Task: estimate the rev-vdW-DF2 result for Al(Me-amd)Cl2 adsorbed on Al/Cu-terminated η2-CuAl(001) (axes b < c < a) (Me-amd: N,N'-dimethylacetamidinate).
Answer: minimum adsorbate–surface Al–Cu distance 2.29 Å, nearest-neighbor distance from adsorbate Al to surface Al 2.96 Å, minimum adsorbate–surface N–Al distance 1.98 Å, minimum adsorbate–surface Cl–Al distance 2.55 Å, internal Al-N bond length of the adsorbate 1.90 Å and max. C-N bond length (adsorbate) 1.47 Å